| Crystal | Symmetry | Theory | Result |
|---|---|---|---|
| monoclinic Pb2UCl8 | C2/m | r2SCAN+rVV10 | 6s orbital population per Pb atom (occupied states) 2.0; normalized first moment of the occupied Pb 6s projected density of states about the VBM -7.18 eV; 6p orbital population per Pb atom (occupied states) 1.2; 6d orbital population per U atom (occupied states) 2.1; 5f orbital population per U atom (occupied states) 2.8; normalized first moment of the occupied U 5f projected density of states about the VBM -0.87 eV |
| rhombohedral Sr4BiO6 | R-3c | r²SCAN | 6s orbital population per Bi atom (occupied states) 1.4; normalized first moment of the occupied Bi 6s projected density of states about the VBM -9.47 eV; 6p orbital population per Bi atom (occupied states) 1.3; normalized first moment of the occupied Bi 6p projected density of states about the VBM -4.81 eV; 2p orbital population per O atom (occupied states) 5.2; normalized first moment of the occupied O 2p projected density of states about the VBM -2.96 eV |
| tetragonal Sr5Sn2Bi | I4/mcm | r²SCAN | 6p orbital population per Bi atom (occupied states) 4.9; normalized first moment of the occupied Bi 6p projected density of states about the VBM -2.02 eV |
| Heusler Rh2NiSn | - | r²SCAN | 4d orbital population per Rh atom (occupied states) 8.5; centroid of the occupied Rh 4d PDOS (E_F = 0) -2.78 eV; 3d orbital population per Ni atom (occupied states) 8.7; centroid of the occupied Ni 3d PDOS (E_F = 0) -2.21 eV; 5s orbital population per Sn atom (occupied states) 1.3; centroid of the occupied Sn 5s PDOS (E_F = 0) -8.80 eV |
| monoclinic Tl3Cr2UTe6 | C2/m | r2SCAN+rVV10 | 6s orbital population per Tl atom (occupied states) 1.9; centroid of the occupied Tl 6s PDOS (E_F = 0) -5.52 eV; 6p orbital population per Tl atom (occupied states) 1.1; 3d orbital population per Cr atom (occupied states) 4.8; centroid of the occupied Cr 3d PDOS (E_F = 0) -2.36 eV; 6d orbital population per U atom (occupied states) 2.3 |
| triclinic SrYMnS4 | P-1 | r²SCAN | 4d orbital population per Y atom (occupied states) 1.8; 3d orbital population per Mn atom (occupied states) 5.4; normalized first moment of the occupied Mn 3d projected density of states about the VBM -2.80 eV; 3p orbital population per S atom (occupied states) 4.9; normalized first moment of the occupied S 3p projected density of states about the VBM -2.27 eV |
| hexagonal CeAuPb | P6_3/mmc | r²SCAN | 5d orbital population per Ce atom (occupied states) 2.0; centroid of the occupied Ce 5d PDOS (E_F = 0) -2.38 eV; 4f orbital population per Ce atom (occupied states) 1.2; centroid of the occupied Ce 4f PDOS (E_F = 0) -0.68 eV; 5d orbital population per Au atom (occupied states) 9.6; centroid of the occupied Au 5d PDOS (E_F = 0) -4.84 eV |
| cubic YbRh3C | Pm-3m | r²SCAN | 5d orbital population per Yb atom (occupied states) 2.0; centroid of the occupied Yb 5d PDOS (E_F = 0) -3.11 eV; 4f orbital population per Yb atom (occupied states) 13.3; centroid of the occupied Yb 4f PDOS (E_F = 0) -1.27 eV; 4d orbital population per Rh atom (occupied states) 8.1; centroid of the occupied Rh 4d PDOS (E_F = 0) -2.67 eV |
| orthorhombic UNiSi | Pnma | r²SCAN | 3p orbital population per Si atom (occupied states) 2.7; centroid of the occupied Si 3p PDOS (E_F = 0) -3.13 eV |
| CrMnRuSi | I-4m2 | r²SCAN | 3d orbital population per Cr atom (occupied states) 5.1; centroid of the occupied Cr 3d PDOS (E_F = 0) -2.15 eV; 3d orbital population per Mn atom (occupied states) 5.6; centroid of the occupied Mn 3d PDOS (E_F = 0) -2.87 eV; 4d orbital population per Ru atom (occupied states) 7.5; centroid of the occupied Ru 4d PDOS (E_F = 0) -2.74 eV |
| trigonal ThBrCl | P3m1 | r2SCAN+rVV10 | 6d orbital population per Th atom (occupied states) 2.6; 5f orbital population per Th atom (occupied states) 0.5; normalized first moment of the occupied Th 5f projected density of states about the VBM -2.31 eV; 4p orbital population per Br atom (occupied states) 5.1; normalized first moment of the occupied Br 4p projected density of states about the VBM -4.20 eV; 3p orbital population per Cl atom (occupied states) 5.2 |
| Ca5P3 | I4/mcm | r2SCAN+rVV10 | 3p orbital population per P atom (occupied states) 4.9; normalized first moment of the occupied P 3p projected density of states about the VBM -2.10 eV |